Within r2SCAN+rVV10, the reaction C2H3O2* + NH3 → AcOH + NH2* at a full inhibitor layer of acetic acid (bound by AcOH → C2H3O2* + ½ H2; 7.6 per nm²) on clean ruthenium (0001) surface (simulation cell cross-section 1.57 nm²) (remark: this method missed its lab check on layers' densities and losses) is found to have an apparent activation energy relative to the separated reactants of 0.85 eV, a reaction energy from the separated reactants to the adsorbed products of 0.72 eV, a reaction energy from the separated reactants to the separated products of 1.33 eV and a desorption energy of the gaseous by-product of 0.61 eV.
Within GGA-PBEsol, B<sub>i</sub> in fcc Ir (minimum-energy geometry along the jump path) (remark: this method missed its lab check) is found to have a relaxation volume of 8.6 Å^3.